Computed values

- Al$_{3}$PAsSb [P3m1, No. 156]: DFT-LDA electron effective mass 0.33 m_0
- CdPbMgO$_{2}$ICl [Cm, No. 8]: MS-B86bl (remark: doubtful) electron effective mass 0.87 m_0
- SnSi$_{2}$Ge$_{3}$ [Cm, No. 8]: TASK electron effective mass 0.20 m_0
- CdAg$_{2}$SiS$_{3}$Te [Cm, No. 8]: rev-vdW-DF2 electron effective mass 0.14 m_0
- RuSrCs$_{2}$O$_{6}$ [Fm$\bar{3}$m, No. 225]: GGA-PBEsol electron effective mass 0.75 m_0
- Ca$_{4}$PBiBrCl [P2/m, No. 10]: DFT-LDA electron effective mass 0.31 m_0
- Ta$_{4}$SrBaO$_{12}$ [P2/m, No. 10]: GGA-PBEsol electron effective mass 0.96 m_0
- MgCd2Zn3O6 [P3m1]: HSE electron effective mass 0.26 m_0
- HgKCsSe$_{2}$ [I$\bar{4}$m2, No. 119]: MS1 electron effective mass 0.16 m_0
- AlGa$_{5}$In$_{2}$P$_{8}$ [P3m1, No. 156]: DFT-LDA electron effective mass 0.17 m_0
- Zn$_{3}$Mg$_{2}$Se$_{3}$Te$_{2}$ [Cm, No. 8]: GGA-PBEsol electron effective mass 0.12 m_0
- CaSr2Br6 [R-3m]: r2SCAN+rVV10 (remark: doubtful) electron effective mass 0.35 m_0
- TaIrO$_{4}$ [I4$_{1}$md, No. 109]: r²SCAN electron effective mass 2.83 m_0
- Cu$_{2}$MgGeTe$_{3}$Se [Cm, No. 8]: r²SCAN (remark: doubtful) electron effective mass 0.30 m_0
- BeZn4S2Se3 [R3m]: r²SCAN electron effective mass 0.17 m_0
- TaRuAs [F-43m]: DFT-LDA electron effective mass 0.22 m_0